Computed values

monoclinic Ba2Ag6AuZn in C2/m by r2SCAN -> imaginary part of the dielectric constant due to interband transitions at 3 eV 3.8, imaginary part of the dielectric constant due to interband transitions at 5 eV 4.3